The neutral V_F defect in LaRhPF (space group P4/nmm) (32-atom cell, chemical potentials of the pure elements) was studied in GGA-PBEsol, where its formation energy E_f equals 5.62 eV.
The neutral Crᵢ defect in CrSnO₂ (space group P6₃/mmc) (32-atom cell, chemical potentials of the pure elements) was studied in HSE (remark: doubtful: it includes the strain energy of another functional's geometry), where its formation energy E_f equals 2.78 eV.
Within r²SCAN, a neutral Sr vacancy (site 1 of 2) in Sr2CaSnTe4 (space group P2/m) (32-atom cell, from the pure elements) is found to have a formation energy E_f of 4.91 eV.
The neutral V_Ba defect in Ba₂Ga₃Sn₅ (space group P4̄m2) (30-atom cell, chemical potentials of the pure elements) was studied in rev-vdW-DF2 (remark: doubtful: it includes the strain energy of another functional's geometry), where its formation energy E_f equals 2.47 eV.
A neutral Mg vacancy in Mg2Ir2Ga (space group P4/mbm) (40-atom cell, from the pure elements) was studied in vdW-DF-C09 (remark: doubtful: it includes the strain energy of another functional's geometry), where its formation energy E_f equals 2.77 eV.
Within GGA-PBEsol, the neutral V_Al defect in Cu₂InAlO₄ (space group Pmma) (32-atom cell, chemical potentials of the pure elements) is found to have a formation energy E_f of 9.25 eV.
A neutral Pd interstitial in YPd2Si (space group P63/mmc) (32-atom cell, from the pure elements) was studied in r2SCAN+SOC (remark: doubtful: it includes the strain energy of another functional's geometry), where its formation energy E_f equals -0.24 eV.
Within LDA, the neutral V_Nb defect in TaNb₂Si₂ (space group P4/mbm) (30-atom cell, chemical potentials of the pure elements) is found to have a formation energy E_f of 2.52 eV.
The neutral V_Te defect (site 1 of 3) in Cd₂SeTe (space group Pmm2) (24-atom cell, chemical potentials of the pure elements) was studied in rVV10 (remark: doubtful: it includes the strain energy of another functional's geometry), where its formation energy E_f equals 1.84 eV.
The neutral V_Te defect (next to 3 In) in a sheet of InSbSeTe₂ (35-atom cell, chemical potentials of the pure elements) was studied in r²SCAN (remark: doubtful: the k-mesh, or the interpolation on it, may be too coarse), where its formation energy E_f equals 1.29 eV.
The neutral V_Zn defect (next to 3 S and 1 Te) in HgZn₃STe₃ (space group P3m1) (32-atom cell, chemical potentials of the pure elements) was studied in PET-OMat-S (machine-learned potential), where its formation energy E_f equals 1.61 eV.
A neutral In-on-Ga antisite in In2Ga2SnO8 (space group C2/m) (39-atom cell, from the pure elements) was studied in r²SCAN, where its formation energy E_f equals 0.70 eV.
The neutral P_Pt defect in BaPt₂P₂ (space group I4/mmm) (25-atom cell, chemical potentials of the pure elements) was studied in HSE (remark: doubtful: it includes the strain energy of another functional's geometry), where its formation energy E_f equals 0.58 eV.
Within r2SCAN-L, the neutral Ca_Al defect in CaMg₈Al₄ (space group C2/m) (26-atom cell, chemical potentials of the pure elements) (remark: doubtful: it includes the strain energy of another functional's geometry) is found to have a formation energy E_f of 0.89 eV.
The neutral P_Se defect in ScZrPSe (space group R3m) (52-atom cell, chemical potentials of the pure elements) was studied in r2SCAN+D3(BJ), where its formation energy E_f equals 0.54 eV.
The neutral V_Ni defect (14-fold site) in SrNi₆P₂ (space group P4/mmm) (36-atom cell, chemical potentials of the pure elements) was studied in r²SCAN, where its formation energy E_f equals 0.96 eV.
Within HSE, the neutral V_Hg defect (site 2 of 10) in Hg₁₀SSeTe₈ (space group P1) (40-atom cell, chemical potentials of the pure elements) (remark: doubtful: it includes the strain energy of another functional's geometry) is found to have a formation energy E_f of 1.94 eV.
Within rMS-RPBEl, the neutral V_Bi defect in Ti₅InBi₂ (space group C2/c) (32-atom cell, chemical potentials of the pure elements) (remark: doubtful: it includes the strain energy of another functional's geometry) is found to have a formation energy E_f of 1.93 eV.
The neutral Hᵢ defect in Si₄Sn₃Ge (space group P4̄3m) (32-atom cell, chemical potentials of the pure elements) was studied in LAK (remark: doubtful: it includes the strain energy of another functional's geometry), where its formation energy E_f equals 1.65 eV.
Within GGA-PBEsol, a neutral Pd vacancy in CrPt4PdP (space group P4/mmm) (28-atom cell, from the pure elements) is found to have a formation energy E_f of 1.69 eV.
Within HSE, the neutral V_Ni defect (site 2 of 4) in La₂Ni₉Si (space group Cmmm) (36-atom cell, chemical potentials of the pure elements) (remark: doubtful: it includes the strain energy of another functional's geometry) is found to have a formation energy E_f of 1.48 eV.
Within GGA-PBEsol, the neutral V_Ge defect (next to 4 Si) in GeSi₂ (space group Fmmm) (Si-rich case, periodic cell with 60 atoms) (remark: doubtful: a label or description may not fit the structure that was computed) is found to have a formation energy E_f of 3.22 eV.
The neutral V_Ag defect (next to 10 Ag and 2 Sn) in Ag₇Sn (space group Fm3̄m) (Ag-rich case, periodic cell with 32 atoms) was studied in r2SCAN+SOC (remark: doubtful: it includes the strain energy of another functional's geometry), where its formation energy E_f equals 0.68 eV.
Within optB86b-vdW, the neutral V_Bi defect in RbInBiH (space group R3m) (32-atom cell, chemical potentials of the pure elements) (remark: doubtful: it includes the strain energy of another functional's geometry) is found to have a formation energy E_f of 1.66 eV.
The neutral V_Nb defect in NbNi₂Al₃ (space group P4/mmm) (24-atom cell, chemical potentials of the pure elements) was studied in r²SCAN, where its formation energy E_f equals 2.04 eV.
The neutral Sbᵢ defect in Ga₆P₃As₂Sb (space group Pmm2) (24-atom cell, chemical potentials of the pure elements) was studied in LDA (remark: doubtful: it includes the strain energy of another functional's geometry), where its formation energy E_f equals 3.22 eV.
The neutral V_Mn defect in MnFe₂Al (space group F4̄3m) (32-atom cell, chemical potentials of the pure elements) was studied in HSE (remark: doubtful: it includes the strain energy of another functional's geometry), where its formation energy E_f equals -0.81 eV.
Within GGA-PBEsol, the neutral V_S defect (3-fold site) in Mn₄GeS₈ (space group R3̄m) (26-atom cell, chemical potentials of the pure elements) is found to have a formation energy E_f of 1.00 eV.
A neutral In interstitial in InGaP2 (space group Cm) (32-atom cell, from the pure elements) was studied in AM05 (remark: doubtful: it includes the strain energy of another functional's geometry), where its formation energy E_f equals 3.48 eV.
Within HSE, a neutral Ta vacancy in LiTaIrAl (space group F-43m) (32-atom cell, from the pure elements) (remark: doubtful: it includes the strain energy of another functional's geometry) is found to have a formation energy E_f of 3.73 eV.
Within MACE-MPA-0 (machine-learned potential), the neutral V_Ni defect in NbIrNi₄ (space group F4̄3m) (24-atom cell, chemical potentials of the pure elements) is found to have a formation energy E_f of 1.27 eV.
A neutral O interstitial in SrSbAsO6 (space group P312) (27-atom cell, from the pure elements) was studied in r2SCAN+rVV10, where its formation energy E_f equals 1.44 eV.